Cr8O21 (P-1) | harmonic phonons (r2SCAN+U, with PBEsol+U's Born charges) | min ω_ph(q) over cell-doubling q (r2SCAN+U, < 0 if imaginary) -28 cm-1 | highest zone-centre mode frequency from r²SCAN+U, neglecting LO–TO splitting 1089 cm-1 | frequency of the most unstable phonon mode from r²SCAN+U (negative, or 0 if all modes are stable) -28 cm-1 | lowest q = 0 optical phonon wavenumber at the r2SCAN+U level (negative for an unstable mode) -26 cm-1 | maximum phonon frequency (r2SCAN+U) 1093 cm-1